Simulation summary

Ta2Te3 (tantalum telluride), nanosheet / r2SCAN / work function: 4.78 eV
Zr-Ru-Zn compound Zr2RuZn [P4/mmm], (110) face, 9.2 Å slab / PBEsol / work function: 4.12 eV
V-Cu compound VCu2 [I4/mmm], (101) face, 9.8 Å slab / r2SCAN+D3(BJ)-ATM / work function: 4.51 eV
Y2RhGa3, (10-10) film, about 14 Å thick (on the ordered crystal's own axes), with Pb for the outermost Ga / mBEEF / work function: 3.27 eV
Mg-W-Rh compound Mg3WRh4 [I4/mmm], (100) face, 8.7 Å slab / r2SCAN+D3(BJ)-ATM / work function: 4.41 eV
BiSb3SeTe5, Pb substituting for Sb (site 2 of 3) in a sheet, 1 in 6 / PBEsol (remark: doubtful) / work function: 5.06 eV
HfTa2Ge2 [P4/mbm], (100) surface, 3.5 Å film / PBEsol / work function: 4.51 eV
Ag-In-Sn compound AgInSn [R3m], (11-20) face, 8.4 Å slab / optB88-vdW / work function: 4.21 eV
Np [P4/nmm], (100) face, 9.1 Å slab / r2SCAN / work function: 3.54 eV
V-Cr compound V4Cr5 [I4/mmm], (110) face, 12.2 Å slab / r2SCAN / work function: 4.88 eV
TiCoPtGa, (100) film, about 10 Å thick, with Al for the outermost Ga / BEEF-vdW / work function: 4.43 eV
TaCo2NiSi5 (tantalum cobalt nickel silicide), (11-20) thin film, ca. 8 Å thick, in the ordered crystal's own setting, outermost Co sites occupied by Ir / PBEsol / work function: 4.76 eV
W-Rh-Co compound WRh2Co [Ama2], (100) face, 8.5 Å slab / r2SCAN (remark: doubtful) / work function: 5.18 eV
TiV2WN2 (titanium vanadium tungsten nitride) [Imm2], (010) face, 8.4 Å slab / r2SCAN / work function: 3.82 eV
CeCoSb2 (cerium cobalt antimonide) [P4/nmm], (101) face, 7.8 Å slab / r2SCAN+SOC (remark: doubtful) / work function: 4.34 eV
Ti4NiZn [P4/mmm], (101) surface, 11.4 Å film / r2SCAN+rVV10 / work function: 3.24 eV
NbRhCoGa [F-43m], (110) surface, 4.3 Å film / PBEsol / work function: 4.42 eV
Pt5NiGeSi2 [Amm2], (010) surface, 11.5 Å film / r2SCAN / work function: 5.15 eV
Ca-Ag-Cu compound Ca2AgCu2 [C2/c], (010) face, 11.1 Å slab / r2SCAN+D3(BJ) / work function: 3.10 eV
Ta-Nb compound Ta2Nb, (10-10) thin film, ~12 Å slab cut parallel to the {211} planes of the cubic parent structure / r2SCAN / work function: 3.90 eV
Au5Cu6Zn [Immm], (001) surface, 17.7 Å film / PBEsol / work function: 4.87 eV
ordered TaW0.5Mo0.5 [P4/mmm], (110) face, 4.5 Å slab / BEEF-vdW / work function: 4.78 eV
Co3Pt2Al, (110) film, about 8 Å thick ({110} on the underlying tetragonal axes), with Cu for the outermost Al / BLYP / work function: 4.69 eV
Nb4AuAlC2 [P-6m2], (11-20) surface, 7.8 Å film / r2SCAN / work function: 3.69 eV